* Ca₂MgTeO₆ (P1̄, no. 2): HSE computed energy gap 4.88 eV
* KCuSc₂S₄ (Cmcm, no. 63): HSE computed direct band gap 1.87 eV
* BeGa₂O₄ (Pnma, no. 62), neutral O monovacancy (V_O): HSE total magnetic moment change ΔM upon vacancy formation 0.00 μB
* Sr₃Cu₂Al₂O₅Se₂ (I4/mmm, no. 139): r²SCAN bulk modulus B_0 107 GPa
* Cu₂B₃N₃I₂ (P321, no. 150): r²SCAN formation energy -0.89 eV atom⁻¹
* K₂AlF₅ (P4/mmm, no. 123): r²SCAN r2SCAN electronic dielectric constant 1.81
* GaSe (C2/m, no. 12): the study of doping limits (r2SCAN+rVV10, against HSE06's band edges) p-type pinning energy relative to the VBM -0.40 eV
* TiSnF8 (P21): r2SCAN+U+rVV10 volumetric mass density 3.50 g/cm^3, decomposition energy (negative if stable) 44 meV atom⁻¹